AlTi$_{4}$C$_{2}$ (Cmcm, #63) by r²SCAN → ΔE$_{f}$ -0.7 eV/atom
Tl$_{9}$Hg$_{2}$Cs (I4$_{1}$/amd, #141) by r²SCAN → ΔE$_{f}$ -0.1 eV/atom
Be$_{3}$Co$_{4}$V (P4/mmm, #123) by r²SCAN → ΔE$_{f}$ -0.3 eV/atom
Tl2HfSeS2 (P21/m) by r2SCAN+rVV10 → ΔE$_{f}$ -1.1 eV/atom
LaAsP$_{4}$ (P2$_{1}$/m, #11) by HSE → ΔE$_{f}$ -0.7 eV/atom
Nb$_{2}$Ta$_{4}$C$_{5}$ (C2/m, #12) by r²SCAN → ΔE$_{f}$ -0.7 eV/atom
GaInCu$_{2}$SeS$_{3}$ (P1, #1) by r²SCAN → ΔE$_{f}$ -0.6 eV/atom
Mg$_{2}$SrSb$_{2}$ (P$\bar{3}$m1, #164) by HSE → ΔE$_{f}$ -0.9 eV/atom